First-principles data

Within r2SCAN-D4//ωB97X-D3(BJ), the gas-phase dissociation CoCp(C2Me2)(CO) → CoCp(C2Me2) + CO (C2Me2: 2-butyne) (remark: not checked against measurements; the double hybrid and the other functionals disagree; a ground state's spin is unsure) is found to have a bond dissociation energy at 0 K of 1.44 eV.

Within LAK on r2SCAN geometries, an O atom (bonded to 3 Ga; 3.78 Å from the defect) at an O vacancy holding one H (charge -1; as H on metal; the missing O was bonded to 2 Ga; nearest metals Ga at 1.9 Å, Ga at 2.3 Å, Zn at 2.6 Å, Ga at 2.9 Å and Zn at 3.0 Å) in amorphous indium gallium zinc oxide with an atomic ratio of In:Ga:Zn = 1:4:1 (remark: such values missed their lab check; a learned potential made the glass; metals trap two of the electrons, and in HSE06 such forms are almost never as stable as charge +1; the sign means little, as η is near 1) is found to have an electric quadrupole coupling constant C_Q of the O-17 nucleus of 4.90 MHz.

An ordered monolayer of the amine C6H7N (R-NH2 → RNH2*, R = phenyl) on unpassivated (010) face of β-Ga2O3 (grafting density 4.37 molecules/nm², 3 per simulation cell) was studied in rev-vdW-DF2 (remark: this kind of calculation missed its lab check; such tilts were far too large), where its average angle between the molecular tails and the surface normal equals 23.7 deg.

Within PW6B95-D3(BJ)//ωB97X-D3(BJ), an intermediate of the gas-phase ligand exchange YCp3 + Al(CH3)3 → Y(CH3)Cp2 + Al(CH3)2Cp (S = 0, new bonds formed and old bonds not yet broken) (remark: not checked against measurements) is found to have a H − H(separated reactants) at 298 K of -41.4 kJ mol⁻¹.

Within r2SCAN, La migration by the vacancy mechanism in TaN [P-6m2] (on Ta's site, paired with a vacancy of Ta, rich limits set by the pure elements or spontaneous vacancies, ignoring other compounds) (remark: this method missed its lab check; may not be converged with the cell's size; a structure wasn't relaxed in its final electronic state; diffusion in real samples may be far faster) is found to have an activation energy of diffusion with equilibrium vacancies, Ta-rich of 6.06 eV and an activation energy of diffusion with equilibrium vacancies, N-rich of 3.41 eV.

a near-interface interstitial H atom in the Al2O3-on-In0.5Ga0.5As(110) stack (8.0 Å into the In0.5Ga0.5As from interface 2, the lower (110) face of In0.5Ga0.5As against Al2O3, bonded to 1 As at charge +1, bonded to 1 Ga at charge -1) was studied in r2SCAN (remark: one site in one model; the same calculation in HSE06 missed its lab check), where its effective U for charge state 0 equals -0.59 eV.

In in place of one Mo atom 2.5 Å below the Mo(111) surface was studied in rev-vdW-DF2 (remark: this method missed its lab check on pure metals), where its E_form(In_Mo) with respect to InH3(g) − 3/2 H2(g) and solid Mo equals -0.51 eV and its energy change on moving the impurity to this site from an equivalent site 5.2 Å below the surface equals 0.12 eV.

Within HSE06, Ga on Zr's site in monoclinic ZrO2 [P21/c] (net spin 2 μB at charge +1 and 1 μB at charge 0, in a metastable form at charge +1) (remark: the same atoms are lower as another defect; such energies were too low in their lab check) is found to have a vertical emission energy for radiative electron capture at charge state +1 of 3.65 eV.

An In atom (bonded to 6 O; 2.84 Å from the defect) at interstitial H (charge +1; as a hydroxyl; nearest metals In at 2.6 Å, Zn at 2.7 Å, In at 2.8 Å, Zn at 2.9 Å and In at 3.0 Å) in amorphous indium gallium zinc oxide with an atomic ratio of In:Ga:Zn = 1:2:1 was studied in HSE06 on r2SCAN geometries (remark: such values missed their lab check, which had only other elements; a learned potential made the glass), where its QCC C_Q for In-115 equals 98 MHz.

The point defect Ru_In in cubic In2O3 (charge +1, spin 1, on the In site with 6 O at a mean 2.18 Å, about Ci symmetry, nucleus: In with 6 O at 2.13 to 2.25 Å, 3.35 Å from the atom with the most spin, mean of 2 alike) was studied in PBEsol on HSE06 geometries (remark: the isotropic part lacks core polarization), where its ¹¹⁵In isotropic hyperfine constant equals -26.7 MHz and its axial component of the ¹¹⁵In hyperfine tensor, (A∥ − a_iso)/2 equals 0.54 MHz.

Within RPBE//rev-vdW-DF2, H2 adsorbed on Si-terminated MnP-type RhSi(011) (axes b < a < c) precovered with 18.9 F per nm² (1.58 nm² cell) (remark: the same calculation in rev-vdW-DF2 missed its lab check on clean surfaces; the surface itself rearranges; the layer rearranges into a lower form than its reference; an adsorbed state may be short-lived; the layer has a lower arrangement that the search missed; may include a further rebuilding of the surface) is found to have an E_ad (negative = bound) of 0.00 eV and an adsorption energy penalty vs. the clean surface (positive = weaker binding) of -0.01 eV.

The reaction H(surface) + HF(g) → F(surface) + H2(g) on diamond(111), with one H on each top C atom, after replacing 18.3 H per nm² by F (0.88 nm² cell) was studied in r2SCAN+rVV10 (remark: this method missed its lab check on metals), where its mean differential reaction energy over the range from zero to this coverage equals 1.10 eV and its mean ΔE_rxn from 13.7 nm⁻² up to this coverage equals 1.56 eV.

A Si atom (bonded to 1 O at 1.63 Å, 2 N at 1.71 to 1.72 Å and 1 Si at 2.42 Å; 1.4 Å from the defect's centre; 1.0 Å into the amorphous Si4O5N2 from the interface) at an N vacancy (charge 0; spin moment 1 μB; 0.4 Å into the amorphous Si4O5N2 from the interface) in a stack of Si4O5N2/Si(001) interface was studied in PBEsol ΔSCF on HSE06 geometries (remark: atoms' shifts narrowly missed their lab check; one small model of the interface; the mean of any spin-split line; the frozen core made Si's shifts 12% too large in test molecules; includes this model's interface dipole), where its ΔE_B(Si 2p) referenced to the mean E_B inside the Si without the defect equals 1.88 eV.

Within r2SCAN+rVV10//rev-vdW-DF2, splitting of chemisorbed CH3C(CH2)OH into adsorbed CH3C(CH)OH and a hydrogen adatom on Al-terminated NiAl(100) (remark: the same calculation in rev-vdW-DF2 missed its lab check; further bonds break past the saddle) is found to have an activation energy from the adsorbed reactant of 1.54 eV and a transition-state energy relative to the gas-phase reactant of -0.98 eV.

The point defect Mg_Ge in α-quartz GeO2 [No. 152] (charge +1, spin 3/2, about C2 symmetry, nucleus: O with 1 Ge at 1.82 Å and 1 Mg at 1.97 Å, with the most spin, mean of 2 alike) was studied in HSE06 (remark: a lower, rearranged state exists; the ground state is unsure), where its p contribution to the site's PAW-sphere spin magnetisation equals 0.718 electrons.

Within HSE06 on r2SCAN+rVV10 geometries, centrosymmetric tetragonal P42/nmc ZrO2 with S on 3.12% of the anion positions (variable-cell relaxation to zero stress, Zr32O62S2 supercell) (remark: not checked against measurements; the tetragonal cell is distorted, and is tetragonal only on average) is found to have a highest occupied level relative to that of the polar Pca2_1 phase, aligned at the anions of -0.20 eV and a lowest unoccupied level relative to that of the polar Pca21 phase, aligned at the anions of 0.14 eV.